crystal, symmetry, case, experiment, method, remark, result
Ga3Al5As4Sb4, P3m1, -, -, PBEsol, -, unit-cell edge length a 4.175 Å; lattice constant c 27.54 Å
TaSi3C4, P3m1, -, -, GFN1-xTB (tight binding), -, mean density of states in a window of roughly ±0.4 eV centred on EF 0.310 states/eV per atom
TaNbO5, P2/m, -, -, PBEsol, -, unit-cell edge length a 3.837 Å; b lattice parameter 7.716 Å; lattice constant c 6.767 Å
HfZrS2O2, Cmmm, -, -, LDA, doubtful: it includes the strain energy of another functional's geometry, ΔE_mix vs. Cmmm HfZrO4 and Cmmm HfZrS4 84.68 meV/atom
ordered BaSe1.5S0.5, Pc, -, -, r2SCAN, -, frequency of the highest optical mode at Γ in the computed cell 349.8 1/cm; ΔE_mix vs. C2/c BaSe2 and C2/c BaS2 10.65 meV/atom
titanium(IV) oxide-B, -, "(0 0 1)-oriented surface, 12.7 Å film", "TiO2 (rutile, P42/mnm): mean surface energy 2.2 J/m² (anhydrous surface)", Buckingham (force field), -, surface energy per unit area 1.04 J m-2
AlNbO4, Cmmm, "N substituting for O (next to 1 Al and 2 Nb), 1 in 16", -, LDA, -, total spin magnetic moment of the cell 0.968 μB; maximum local spin moment 0.357 μB
Mg3HgSTe3, P3m1, -, -, PW91, -, theoretical electronic band gap 0.88 eV